{"formula": "cubic zinc telluride", "sg": "F4̄3m", "case": "Zn vacancy, spin state with total moment 0 μB for defect charge 0 and 1 μB for defect charge -1", "xc": "r2SCAN", "remark": "the spin is unsure; one vibration describes it poorly; one charge would lose its carrier to a band; such values missed their lab check", "effective phonon frequency ħΩ for charge state 0 in the 0/-1 configuration coordinate diagram [meV]": 13, "electron–phonon coupling strength (Huang–Rhys factor) in charge state -1, from the geometry of charge state 0": 91, "effective phonon frequency ħΩ for charge state -1 in the 0/-1 configuration coordinate diagram [meV]": 17, "PL FWHM (0 K, electron capture, initial charge 0) [eV]": 0.24}
{"formula": "monoclinic HfO2", "sg": "P21/c", "case": "Si on Hf's site next to Si on Hf's site, net spin 1 μB at charge +1 and 0 μB at charge 0", "xc": "r2SCAN", "remark": "such values missed their lab check", "effective phonon frequency ħΩ for charge state +1 in the +1/0 configuration coordinate diagram [meV]": 26, "lattice relaxation energy in charge state 0, starting from the relaxed structure of charge state +1 [eV]": 1.46, "electron–phonon coupling strength (Huang–Rhys factor) in charge state 0, from the geometry of charge state +1": 40, "effective phonon frequency ħΩ for charge state 0 in the +1/0 configuration coordinate diagram [meV]": 32, "PL FWHM (0 K, electron capture, initial charge +1) [eV]": 0.62}
{"formula": "zinc-blende GaAs", "sg": "F-43m", "case": "N on As's site next to a vacancy of As, net spin 1 μB at charge 0 and 0 μB at charge -1, in a metastable form at charge 0", "xc": "DD-r2SCAN", "remark": "one charge is never the lowest (negative U); one vibration describes it poorly; such values missed their lab check", "effective phonon frequency ħΩ for charge state 0 in the 0/-1 configuration coordinate diagram [meV]": 10, "electron–phonon coupling strength (Huang–Rhys factor) in charge state -1, from the geometry of charge state 0": 44, "effective phonon frequency ħΩ for charge state -1 in the 0/-1 configuration coordinate diagram [meV]": 12}